We ran r²SCAN+rVV10 on a neutral In atom on Ga's site in clean GaAs(001)-c(4×4)β, strained by −3.0% in its plane (lateral cell area of 1.20 nm²) and found that its mean length of the In atom's bonds to the host (in the third atomic layer) is 2.62 Å, its mean length of the In atom's bonds to the host (in the fifth atomic layer) is 2.57 Å, its mean length of the In atom's bonds to the host (in the seventh atomic layer) is 2.57 Å and its mean length of the In atom's bonds to the host (in the ninth atomic layer) is 2.56 Å.